crystal; space group; theory; result
Y2Ag2NpS6; C2/m; r²SCAN; "electron effective mass along a direction 3° from [100] 5.0 m₀; conduction-band effective mass along b 5.2 m₀; electron effective mass at 3° from the normal to the ab plane 16 m₀"
Rb2Hf6O13; C2/m; r²SCAN; "electron effective mass at 2° from [10−1] 0.56 m₀; conduction-band effective mass along b 0.68 m₀; electron effective mass at 28° from [101] 0.70 m₀"